[r²SCAN+rVV10] rhombohedral nickel stannate (NiSnO3) (space group #148), (0001) face: surface energy γ = 1.20 J/m²
[r2SCAN] orthorhombic CaGdTiTaO7(301) surface (space group #74): surface energy γ = 1.20 J/m²
[r2SCAN] triclinic CsGe2Br5(100) surface (space group #1) (remark: may be polar): surface energy γ = 0.11 J/m²
[r2SCAN] rhombohedral SrCdSn2O6(0001) surface (space group #146): surface energy γ = 0.74 J/m²
[r²SCAN+U+rVV10] tetragonal K5MnZrNbO5F6(001) surface (space group #113): surface energy γ = 0.30 J/m²
[r2SCAN] rhombohedral Bi6IrO12(0001) surface (space group #148) (remark: perhaps lowered by a distortion): surface energy γ = 0.40 J/m²
[r2SCAN] Mg4B6O12S (space group I-43m), (110) surface: surface energy γ = 1.24 J/m²
[r2SCAN] tetragonal Na4Au2O(203) surface (space group #129): surface energy γ = 0.41 J/m²
[r2SCAN] orthorhombic zirconium disilicide (ZrSi2) (space group #63), (151) face: surface energy γ = 1.65 J/m²
[r²SCAN+U] ZnFeOF3 (space group P21/m), (001) surface: surface energy γ = 0.49 J/m²
[r²SCAN+rVV10] monoclinic FeSeS(001) surface (space group #14), treated as non-magnetic: surface energy γ = 1.13 J/m²
[r2SCAN] Mo2CH (space group P-3m1), (01-11) surface, another cut: surface energy γ = 0.71 J/m²
[r2SCAN] orthorhombic NbPtGe(012) surface (space group #62): surface energy γ = 1.66 J/m²
[r²SCAN+rVV10] monoclinic TlVCl6(20-3) surface (space group #15): surface energy γ = 0.22 J/m²
[r²SCAN+rVV10] tetragonal HgZnBe2Te4(102) surface (space group #82): surface energy γ = 0.44 J/m²
[r2SCAN] orthorhombic TaPt2(100) surface (space group #63): surface energy γ = 2.44 J/m²
[r2SCAN] rhombohedral rubidium lead fluoride (RbPbF3) (space group #161), (12-32) face (remark: perhaps lowered by a distortion): surface energy γ = 0.25 J/m²
[r2SCAN] hexagonal iridium trioxide (IrO3) (space group #182), (10-12) face: surface energy γ = 1.21 J/m²
[r2SCAN] Tl2Ga4Te9 (space group P4/m), (110) surface: surface energy γ = 0.15 J/m²
[r2SCAN] chalcopyrite ZnGeP2 (space group I-42d), (110) surface: surface energy γ = 0.89 J/m²
[r2SCAN] ScTi3B6C (space group R3m), (01-15) surface: surface energy γ = 3.25 J/m²
[r²SCAN+rVV10] KBa3Hf2Nb2O12 (space group R-3m), (10-14) surface: surface energy γ = 1.34 J/m²
[r2SCAN] tetragonal HfTaAl6(112) surface (space group #107): surface energy γ = 1.57 J/m²
[r2SCAN] tetragonal Fe2CoCuBe4(001) surface (space group #123): surface energy γ = 1.90 J/m²